Simulation summary

Within r2SCAN, rhombohedral LuNi2TaO6 (R3) (remark: doubtful) is found to have a hole mass (harmonic mean over directions) of 3.982 m_e. tetragonal Sr2CuFeO3Se (P4/nmm) was studied in LDA (remark: doubtful: it includes the strain energy of another functional's geometry), where its formation energy equals -1.99 eV/atom. La3Ni2Sn7 (Cmmm) was studied in PBEsol, where its volume equals 24.0 Å³/atom. orthorhombic FeB4 (Pnnm) (biaxially strained by -3% in the (001) plane) was studied in r2SCAN, where its density of states within about 0.2 eV of the Fermi level equals 0.306 states/eV per atom, its energy relative to the unstrained cell equals 29.81 meV/atom and its mean in-plane stress, positive in tension equals -23.31 GPa. Within RPA@r²SCAN, trigonal InB2P2Sb (P3m1) is found to have a formation energy of 0.15 eV/atom. Within GW (G0W0 from r²SCAN), monoclinic C4H8N2S2 (C2/c) is found to have a calculated smallest direct gap of 6.339 eV. Within PBEsol, tetragonal BaLaTi2S5 (P4/mmm) is found to have a volume of 21.1 Å³/atom. Within HSE06, orthorhombic K2SiAsP (Ima2) (-2.4% strain applied along the [001] axis) is found to have a lattice constant a of 6.247 Å, a lattice constant b of 13.27 Å, a lattice constant c of 6.811 Å, a density of 2.497 g/cm³, a mean distance to the nearest neighbour of 2.729 Å and a shortest distance from As to its first shell of neighbours of 2.371 Å.